Simulation summary

K adatom on a freestanding h-BN monolayer / r2SCAN+rVV10 + spin-orbit coupling (remark: the conduction band edge is a weakly bound state; such values missed their lab check) / E_c − ε(+1/0): 2.39 eV